DFT results

Task: estimate the r2SCAN molecular dynamics result for one impact of a neutral 6.8 eV Xe atom on Pt(111) without adsorbates (incident at 30° from the normal, on a line that passes 1.34 Å from Pt at the top and 1.09 Å from Pt at the top, slab at 0 K, at the moment of the greatest force on the projectile) (remark: one trajectory, not a mean).
Answer: net force on the projectile 13.4 eV/Å, instantaneous distance of the projectile from the nearest platinum atom 2.13 angstrom, signed depth of the projectile from the uppermost host atom (positive downward) -1.97 angstrom and projectile's kinetic energy 2.89 eV

Q: What does r2SCAN molecular dynamics give for one impact of a neutral 25 eV Ar atom on Si(100)-(2×1), with one F on each dimer atom (incident along the normal, aimed at a point 0.1 Å from the middle of the widest gap between the top atoms, on a line that passes 1.89 Å from Si 1.2 Å below the top and 0.15 Å from Si 2.5 Å below the top, slab at 0 K, at the moment of the greatest force on the projectile) (remark: one trajectory, not a mean)?
A: The net force on the projectile is 25.8 eV/Å, the instantaneous distance of the projectile from the nearest silicon atom is 1.61 angstrom and the projectile's kinetic energy is 5.56 eV.